Simulation summary

trigonal Al$_2$Tl$_2$Sb$_2$O$_7$ (P$\bar{3}$m1, #164) / r²SCAN shifted to the HSE06 gap / energy at which direct absorption first reaches 1 per micrometre: 4.27 eV / theoretical absorption threshold measured from the band-gap energy: 0.20 eV / energy at which direct absorption first reaches 10 per micrometre: 4.71 eV / optical absorption coefficient for vertical transitions at a wavelength of 589 nm: 0.00 per μm / photovoltaic efficiency limit of a 0.5 μm film from direct optical transitions: 0.0 %
monoclinic K$_4$NpO$_{10}$S$_2$Cl (P2/c, #13) / r²SCAN shifted to the HSE06 gap / energy at which direct absorption first reaches 1 per micrometre: 6.31 eV / theoretical absorption threshold measured from the band-gap energy: 2.22 eV / energy at which direct absorption first reaches 10 per micrometre: 7.27 eV / optical absorption coefficient for vertical transitions at a wavelength of 589 nm: 0.00 per μm / photovoltaic efficiency limit of a 0.5 μm film from direct optical transitions: 0.0 %
TlAgSeO4 (I-4) / r²SCAN shifted to the HSE06 gap / energy at which direct absorption first reaches 1 per micrometre: 4.32 eV / theoretical absorption threshold measured from the band-gap energy: 0.36 eV / energy at which direct absorption first reaches 10 per micrometre: 4.33 eV / optical absorption coefficient for vertical transitions at a wavelength of 589 nm: 0.00 per μm / photovoltaic efficiency limit of a 0.5 μm film from direct optical transitions: 0.0 %
monoclinic Ti$_4$Y$_2$O$_{11}$ (C2/c, #15) / r²SCAN shifted to the HSE06 gap / energy at which direct absorption first reaches 1 per micrometre: 4.88 eV / theoretical absorption threshold measured from the band-gap energy: 0.00 eV / energy at which direct absorption first reaches 10 per micrometre: 5.00 eV / optical absorption coefficient for vertical transitions at a wavelength of 589 nm: 0.00 per μm / photovoltaic efficiency limit of a 0.5 μm film from direct optical transitions: 0.0 %